Computed values

With PBEsol on HSE06 geometries, we obtain for the complex formed by substitutional Ga and the Fe interstitial in c-Si (charge +1, spin 2, about Cs symmetry, nucleus: Si with 3 Si at 2.35 to 2.40 Å, 1 Ga at 2.49 Å and 1 Fe at 2.62 Å, 2.62 Å from the atom with the most spin, mean of 2 alike) (remark: the isotropic part lacks core polarization) an isotropic ²⁹Si hyperfine coupling a of -6.32 MHz and an axial ²⁹Si hyperfine coupling b (A∥ = a + 2b) of -2.74 MHz.